Calculated properties

According to HSE, ScAg2Ga (P4/mmm) has an E_f of -0.2 eV per atom. According to GGA-PBEsol, FeInF6 (R-3) (remark: not the ground state) has a bulk modulus K of 18 GPa.